When Ag3NbS4 in No. 215 is calculated with PBEsol, the bulk modulus is 30 GPa.

We ran HSE06 on Au2PdZn in No. 123 and found that its bulk modulus is 142 GPa.

We ran PBEsol on ordered Ca5Mg0.5Cd0.5 in No. 139 and found that its bulk modulus is 21 GPa.

When Ca3IrC4 in No. 12 is calculated with HSE06, the bulk modulus is 71 GPa.